{"formula": "NaNi2Te3", "sg": "R-3m", "xc": "r²SCAN", "ΔH_f [eV atom⁻¹]": -0.3}
{"formula": "tetragonal CuHgPS4", "sg": "I-4", "xc": "r²SCAN+rVV10", "magnetic moment [μB/atom]": 0.0}
{"formula": "orthorhombic intermetallic BaZn5", "sg": "Cmcm", "xc": "r²SCAN", "shear elastic modulus [GPa]": 34, "Young's modulus [GPa]": 84}
{"formula": "tetragonal LiSrScAs2 (lithium strontium scandium arsenide)", "sg": "I-4m2", "xc": "HSE", "computed bandgap [eV]": 0.9}